Compound; Symmetry; Functional; Mean atomic volume [Å^3/atom]
Ge3P4; Fd-3m; r²SCAN+SOC; 19.3